Computed values

We ran HSE06 on a vacant O site with 2 of the surrounding O atoms replaced by 2 N near the SiO2/InGaZnO4 interface (both amorphous, model 2) (0.5 Å into the a-InGaZnO4 from interface 2) (remark: one site in one model; one charge is only metastable; the glass itself may hold the carrier; the defect moves or rebonds away from this site; includes a wider rearrangement of the stack; this method missed its lab check) and found that its transition level above valence band of amorphous InGaZnO4 (0/-2) is 3.53 eV.
We ran r²SCAN on O vacancy with added S near the amorphous Al2O3/amorphous InGaZnO4 interface (0.6 Å into the a-Al2O3 from interface 1) (remark: one site in one model; a metastable level in HSE06; the passivant doesn't stay bonded at the defect; includes a wider rearrangement of the stack; its depth differs with its charge; the same calculation in HSE06 missed its lab check) and found that its transition level above valence band of amorphous InGaZnO4 (+4/+3) is 1.49 eV.